Simulation summary

r2SCAN gives Sr2PtAuGa12 (space group I4/mmm, tetragonal) (lattice fixed to that of Sr2PtAuAl12) an incompressibility of 62 GPa.

HSE06 predicts that Ti5Zn2Al (space group I4/mmm) has an incompressibility of 117 GPa.

HSE06+D3(BJ) predicts that C4H9Cl2F3O3PTeSb (space group P21/c, monoclinic) has an incompressibility of 13 GPa.

PET-OMAD-S (machine-learned potential) gives RbCuZnS2 (space group Cmme, orthorhombic) an incompressibility of 25 GPa.

PBEsol predicts that Y2TiCu6 (space group P6/mmm, hexagonal) has an incompressibility of 97 GPa.

PET-OMat-S (machine-learned potential) predicts that Ir2Co3Ag (space group P3m1, trigonal) has an incompressibility of 180 GPa.

MACE-MPA-0 (machine-learned potential) predicts that GaAl6P7 (space group R3m, rhombohedral) has an incompressibility of 93 GPa.

r2SCAN predicts that MgPd5Cd2 (space group I4/mmm, tetragonal) (lattice fixed to that of MgPd5Zn2) has an incompressibility of 218 GPa.